Computed values

crystal & space group & system & theory & remark & specific surface energy [J/m²] \\
\hline
Sn$_{6}$Co$_{4}$Y(001) & I$\bar{4}$2m & 4.6 Å thick & DFT-PBEsol & - & 1.31 \\
CuCoRu(10$\bar{1}$0) & P$\bar{3}$m1 & 4.5 Å thick & DFT-HSE06 & doubtful: it includes the strain energy of another functional's geometry & 2.20 \\
Nb3As2P & Imm2 & (010) surface, 15.2 Å film & DFT-HSE06 & doubtful: it includes the strain energy of another functional's geometry & 2.79 \\
LaRh4Sn6 & I-42m & (001) surface, 9.6 Å film & HSEsol & doubtful: it includes the strain energy of another functional's geometry & 1.28 \\
La2GaTe & Cmcm & (001) surface, 17.4 Å film & DFT-HSE06 & doubtful: it includes the strain energy of another functional's geometry & 0.86 \\
TiZr$_{2}$Si$_{2}$(100) & P4/mbm & 13.6 Å thick & DFT-PBEsol & - & 2.55 \\
In$_{4}$La$_{5}$Sr(110) & P4/mmm & 8.3 Å thick & optPBE-vdW & doubtful: it includes the strain energy of another functional's geometry & 0.75 \\
Cu$_{3}$CoTi$_{4}$(100) & I4mm & 8.6 Å thick & DFT-HSE06 & doubtful: it includes the strain energy of another functional's geometry & 1.85 \\
GaCuHf$_{2}$(110) & Fm$\bar{3}$m & 6.9 Å thick & DFT-PBEsol & - & 1.87 \\
ordered Sr$_{1.5}$Ca$_{0.5}$Zn(110) & P4mm & 5.4 Å thick & DFT-PBEsol & - & 0.51 \\
NaOsO3 & Pnma & (100) surface, 10.7 Å film & HSEsol+SOC & doubtful: it includes the strain energy of another functional's geometry & 1.36 \\
Mo$_{3}$V$_{2}$(10$\bar{1}$1) & R$\bar{3}$m & 7.2 Å thick & PET-OMAD-S (machine-learned potential) & - & 3.29 \\
IrCaSr$_{2}$(010) & Pnma & 4.8 Å thick & DFT-PBEsol & - & 0.51 \\
Ga$_{6}$ZnMg$_{5}$(001) & Immm & 19.0 Å thick & HISS & doubtful: it includes the strain energy of another functional's geometry & 0.70 \\
Al$_{2}$MnCr(110) & P4mm & 10.2 Å thick & DFT-r2SCAN & - & 2.05 \\
Bi$_{4}$Rh(110) & P4/nbm & 13.3 Å thick & DFT (LDA) & doubtful: it includes the strain energy of another functional's geometry & 0.77 \\